DFT results

We ran HISS on N_O-H complex near the a-Al₂O₃/a-InGaZnO₄ interface (2.5 Å from interface 1 on the amorphous InGaZnO₄ side) (remark: one site in one model; includes a wider rearrangement of the stack; its depth differs with its charge; the passivant doesn't stay bonded at the defect; not checked against measurements) and found that its binding energy (positive if bound) relative to a free H atom (charge +3 before and after) is 3.33 eV, its binding energy (positive if bound) relative to a free H atom (Fermi level at the VBM of amorphous InGaZnO4) is 6.16 eV and its binding energy (positive if bound) relative to a free H atom (Fermi level at mid-gap of amorphous InGaZnO4) is 4.38 eV.
When Mg replacing Ga, with added H, close to the interface of the a-SiO₂/a-InGaZnO₄ heterostructure, model no. 2 (3.9 Å from interface 1 on the amorphous InGaZnO₄ side) is calculated with HSE06 (remark: one site in one model; not checked against measurements), the binding energy (positive if bound) relative to a free H atom (charge +1 before and after) is 3.56 eV, the binding energy (positive if bound) relative to a free H atom (charge 0 before and after) is 4.81 eV, the binding energy (positive if bound) relative to a free H atom (Fermi level at the VBM of amorphous InGaZnO4) is 5.13 eV, the binding energy (positive if bound) relative to a free H atom (Fermi level at mid-gap of amorphous InGaZnO4) is 4.41 eV and the binding energy (positive if bound) relative to a free H atom (Fermi level at the CBM of amorphous InGaZnO4) is 3.24 eV.
When a Si dangling bond (backed by two C and one N) with added H near the interface of nitrided SiO2 on 4H-SiC(11-20) (d = 0.7 Å into 4H-SiC from interface 2) is calculated with HISS (remark: one site in one model; a lower structure may be missing; the same calculation in HSE06 missed its lab check), the binding energy (positive if bound) relative to a free H atom (charge 0 before and after) is 3.99 eV, the binding energy (positive if bound) relative to a free H atom (Fermi level at the VBM of 4H-SiC) is 2.33 eV, the binding energy (positive if bound) relative to a free H atom (Fermi level at mid-gap of 4H-SiC) is 3.99 eV and the binding energy (positive if bound) relative to a free H atom (Fermi level at the CBM of 4H-SiC) is 3.55 eV.
When a Si dangling bond (backed by two O and one Si) with added H near the interface of SiO2 on Si(111) (1.4 Å into the amorphous SiO2 from interface 1) is calculated with r²SCAN (remark: one site in one model; a lower structure may be missing; the same calculation in HSE06 missed its lab check), the binding energy (positive if bound) relative to a free H atom (charge 0 before and after) is 3.84 eV, the binding energy (positive if bound) relative to a free H atom (Fermi level at the VBM of Si) is 3.51 eV, the binding energy (positive if bound) relative to a free H atom (Fermi level at mid-gap of Si) is 3.84 eV and the binding energy (positive if bound) relative to a free H atom (Fermi level at the CBM of Si) is 3.84 eV.
When N_O-H complex near the a-HfO₂/a-InGaZn₄O₇ interface (6.7 Å from interface 1 on the amorphous InGaZn₄O₇ side) is calculated with HSE06 (remark: one site in one model; not checked against measurements), the binding energy (positive if bound) relative to a free H atom (charge 0 before and after) is 4.39 eV and the binding energy (positive if bound) relative to a free H atom (Fermi level at the CBM of amorphous InGaZn4O7) is 3.47 eV.
We ran HSE06 on V_O with added H near the a-Al₂O₃/a-In₃GaZn₂O₈ interface (0.6 Å from interface 2 on the amorphous In₃GaZn₂O₈ side) (remark: one site in one model; a lower structure may be missing; not checked against measurements) and found that its binding energy (positive if bound) relative to a free H atom (Fermi level at the CBM of amorphous In3GaZn2O8) is 2.71 eV.
When the oxygen vacancy complexed with hydrogen in the vicinity of the interface of amorphous Al₂O₃ with bixbyite-type In₂O₃(001) (1.9 Å from interface 1 on the amorphous Al₂O₃ side) is calculated with HSE06 (remark: one site in one model; includes a wider rearrangement of the stack; a lower structure may be missing; the passivant doesn't stay bonded at the defect; its depth differs with its charge; not checked against measurements), the binding energy (positive if bound) relative to a free H atom (Fermi level at the VBM of bixbyite In2O3) is 6.11 eV, the binding energy (positive if bound) relative to a free H atom (Fermi level at mid-gap of bixbyite In2O3) is 4.81 eV and the binding energy (positive if bound) relative to a free H atom (Fermi level at the CBM of bixbyite In2O3) is 3.51 eV.
We ran r²SCAN on Sn_Ga-H complex near the a-HfO₂/a-InGa₃Zn₂O₈ interface (1.4 Å from interface 1 on the amorphous InGa₃Zn₂O₈ side) (remark: one site in one model; includes a wider rearrangement of the stack; the passivant doesn't stay bonded at the defect; not checked against measurements) and found that its binding energy (positive if bound) relative to a free H atom (Fermi level at the VBM of amorphous InGa3Zn2O8) is 5.66 eV, its binding energy (positive if bound) relative to a free H atom (Fermi level at mid-gap of amorphous InGa3Zn2O8) is 4.80 eV and its binding energy (positive if bound) relative to a free H atom (Fermi level at the CBM of amorphous InGa3Zn2O8) is 3.95 eV.